First-principles data

Crystal  Symmetry  Case  Method  Remark  Result
Ni6Fe5Si  C2/m, No. 12  -  r²SCAN  -  volume per atom 11.1 Å^3/atom
PtFe7  Cmmm, No. 65  (010) in-plane biaxial strain of +2%  MEAM (force field)  doubtful: it relaxed to a cell whose proportions differ from the given one's by over 8%  energy relative to the unstrained structure 8.618 meV atom⁻¹; direction-averaged in-plane stress σ_ip (positive for tension) 5.360 GPa
Rh2TaMg  Fm-3m, No. 225  -  PBEsol  -  electronic DOS in a window of about ±0.2 eV centered on the Fermi energy 0.751 states/eV per atom; average band velocity magnitude at E_F 3.112 10⁵ m/s; elastic tensor component C11 192.6 GPa; elastic tensor component C12 212.1 GPa; elastic tensor component C44 92.60 GPa
CO2  P4_2/mnm, No. 136  at a pressure of 1 GPa  evGW0@PBEsol  -  calculated energy band gap 10.83 eV